First-principles data

## α-SiO$_2$(0001) (quartz) with 9.7 geminal Si–OH groups per nm², C atom (in C8H26N4Sn; bonded to 3 H and N; one of 8 alike) of reacted Sn(NMe2)4 (turned into C8H26N4Sn (with H2 from the slab, on O)), adsorbate coverage of 0.70 per nm²
r2SCAN ΔSCF on r2SCAN+rVV10 geometries results
remark: not checked against measurements; other products may be lower
core-level C 1s binding-energy shift (relative to C bonded to 3 H and N in gaseous Sn(NMe2)4): 0.64 eV
initial-state part of the C 1s shift (relative to C bonded to 3 H and N in gaseous Sn(NMe2)4): 1.39 eV
final-state (screening) part of the C 1s shift (relative to C bonded to 3 H and N in gaseous Sn(NMe2)4): -0.75 eV